First-principles data

1. La3Ir2Pd2Ge4 (space group No. 71): r²SCAN field gradient Vzz (Ir) -1.96 ×10²¹ V/m², field gradient's asymmetry (Ir) 0.28, quadrupole coupling size (Ir) 38.6 MHz, highest NQR line (Ir) 19.6 MHz
2. CaHg2 (space group No. 191): r²SCAN field gradient Vzz (Hg) 38.5 ×10²¹ V/m², field gradient's asymmetry (Hg) 0.00
3. Pd4CuAu4 (space group I4/mmm): r²SCAN field gradient Vzz (Au) -4.91 ×10²¹ V/m², field gradient's asymmetry (Au) 0.10
4. Ba3YIr2O9 (space group No. 164): r²SCAN field gradient Vzz (Ir) -0.78 ×10²¹ V/m², field gradient's asymmetry (Ir) 0.00, quadrupole coupling size (Ir) 15.4 MHz, highest NQR line (Ir) 7.69 MHz
5. Ba2AuSn (space group No. 123): r²SCAN field gradient Vzz (Au) 2.12 ×10²¹ V/m², field gradient's asymmetry (Au) 0.00
6. SrMgAu2In (space group No. 119): r²SCAN field gradient Vzz (Au) 17.7 ×10²¹ V/m², field gradient's asymmetry (Au) 0.89, quadrupole coupling size (Au) 234 MHz, highest NQR line (Au) 131 MHz
7. Mg2Pt4Cu2B (space group No. 139): r²SCAN field gradient Vzz (Pt) 15.7 ×10²¹ V/m², field gradient's asymmetry (Pt) 0.50
8. Nb2PtZn3 (space group No. 194): r²SCAN field gradient Vzz (Pt) 8.82 ×10²¹ V/m², field gradient's asymmetry (Pt) 0.00
9. SrAgAuZn (space group No. 160): r²SCAN field gradient Vzz (Au) 23.8 ×10²¹ V/m², field gradient's asymmetry (Au) 0.00, quadrupole coupling size (Au) 315 MHz, highest NQR line (Au) 157 MHz
10. BaAgAuIn (space group R3m): r²SCAN field gradient Vzz (Au) 26.9 ×10²¹ V/m², field gradient's asymmetry (Au) 0.00, quadrupole coupling size (Au) 356 MHz, highest NQR line (Au) 178 MHz
11. Sr2Au2Bi (space group Immm): r2SCAN+rVV10 field gradient Vzz (Au) 34.8 ×10²¹ V/m², field gradient's asymmetry (Au) 0.49
12. CaMgAu (space group No. 62): r²SCAN field gradient Vzz (Au) -14.0 ×10²¹ V/m², field gradient's asymmetry (Au) 0.83, quadrupole coupling size (Au) 185 MHz, highest NQR line (Au) 102 MHz